Within PET-OMAD-S+D3(BJ) (machine-learned potential), Cd3HgS3Se (space group P3m1) is found to have a single-crystal elastic constant C44 of 11.64 GPa, a VRH Poisson's ratio of 0.397, a longitudinal acoustic velocity (polycrystalline average) of 3.695 km s⁻¹, a transverse acoustic velocity vT in polycrystalline form of 1.525 km s⁻¹ and a θD from the mean sound velocity of 175.8 K.
tetragonal Hg5S3Te2 (space group #119) was studied in DFT (PBEsol), where its single-crystal elastic constant C44 equals 19.49 GPa, its VRH Poisson's ratio equals 0.374, its longitudinal acoustic velocity (polycrystalline average) equals 3.002 km s⁻¹, its transverse acoustic velocity vT in polycrystalline form equals 1.345 km s⁻¹ and its θD from the mean sound velocity equals 147.4 K.
SrCuBiF (space group P4/nmm) was studied in PET-MAD-S 1.6 (machine-learned potential), where its single-crystal elastic constant C44 equals 30.26 GPa, its VRH Poisson's ratio equals 0.342, its longitudinal acoustic velocity (polycrystalline average) equals 3.255 km s⁻¹, its transverse acoustic velocity vT in polycrystalline form equals 1.596 km s⁻¹ and its θD from the mean sound velocity equals 191.1 K.
LiAgAl2Te4 (space group I-4) was studied in PET-OMAD-S (machine-learned potential), where its single-crystal elastic constant C44 equals 20.39 GPa, its VRH Poisson's ratio equals 0.327, its longitudinal acoustic velocity (polycrystalline average) equals 3.449 km s⁻¹, its transverse acoustic velocity vT in polycrystalline form equals 1.748 km s⁻¹ and its θD from the mean sound velocity equals 188.6 K.
tetragonal Ir5ZnAl4 (space group #123) was studied in PET-MAD-S 1.6 (machine-learned potential), where its single-crystal elastic constant C44 equals 129.9 GPa, its VRH Poisson's ratio equals 0.254, its longitudinal acoustic velocity (polycrystalline average) equals 5.201 km s⁻¹, its transverse acoustic velocity vT in polycrystalline form equals 2.988 km s⁻¹ and its θD from the mean sound velocity equals 415.2 K.
Within PET-MAD-S 1.6 (machine-learned potential), trigonal W2TiSi2C5 (space group #156) is found to have a single-crystal elastic constant C44 of 65.86 GPa, a VRH Poisson's ratio of 0.313, a longitudinal acoustic velocity (polycrystalline average) of 6.560 km s⁻¹, a transverse acoustic velocity vT in polycrystalline form of 3.421 km s⁻¹ and a θD from the mean sound velocity of 500.1 K.
tetragonal NbVPd2 (space group #123) was studied in MACE-MPA-0 (machine-learned potential), where its single-crystal elastic constant C44 equals 105.5 GPa and its VRH Poisson's ratio equals 0.323.
Cs2SiCl4Br2 (space group I4/mmm) was studied in PET-MAD-S 1.6 (machine-learned potential), where its single-crystal elastic constant C44 equals 8.27 GPa, its VRH Poisson's ratio equals 0.224, its longitudinal acoustic velocity (polycrystalline average) equals 2.487 km s⁻¹, its transverse acoustic velocity vT in polycrystalline form equals 1.484 km s⁻¹ and its θD from the mean sound velocity equals 154.7 K.